| crystal | symmetry | case | method | remark | surface energy [J/m²] |
|---|---|---|---|---|---|
| CaIn2Bi2 | P63/mmc | (0001) surface, 9.2 Å film | r²SCAN+D3(BJ) | - | 0.7 |
| (100)-oriented orthorhombic TaWMo4 surface | Cmmm, #65 | 6.7 Å thick film | MS-PBEl | doubtful: it includes the strain energy of another functional's geometry | 3.2 |
| (001)-oriented orthorhombic TiTa6W5 surface | Immm, #71 | 13.6 Å thick film | HISS | doubtful: it includes the strain energy of another functional's geometry | 3.3 |
| (010)-oriented orthorhombic Pd3Ag2Sn surface | Cmmm, #65 | 12.3 Å thick film | GGA-PBEsol | - | 1.4 |
| RhCoPt2 | R-3m | (10-10) surface, 7.8 Å film | r²SCAN | doubtful | 2.1 |
| (100)-oriented monoclinic Pt3Au2Cu4 surface | C2/m, #12 | 8.0 Å thick film | r²SCAN+rVV10 | doubtful: it includes the strain energy of another functional's geometry | 2.0 |
| (10-10)-oriented hexagonal MgAl2B6 surface | P6/mmm, #191 | 13.6 Å thick film | MS-B86bl | doubtful: it includes the strain energy of another functional's geometry | 2.7 |
| CoNiCu3 | R3m | (11-20) surface, 7.4 Å film | HSE | doubtful: it includes the strain energy of another functional's geometry | 1.6 |
| (0001)-oriented hexagonal WNi3 surface | P63/mmc, #194 | 4.2 Å thick film | GGA-PBEsol | - | 2.4 |
| (010)-oriented monoclinic ordered Sc0.2In0.8N surface | Cm, #8 | 7.0 Å thick film | PET-OMAD-S (machine-learned potential) | - | 1.4 |
| Zn3Al | P4/mmm | (110) surface, 9.8 Å film | MACE-MPA-0 (machine-learned potential) | - | 0.7 |
| (110)-oriented tetragonal MoRu3Si2 surface | P4/mmm, #123 | 8.1 Å thick film | MS1 | doubtful: it includes the strain energy of another functional's geometry | 2.5 |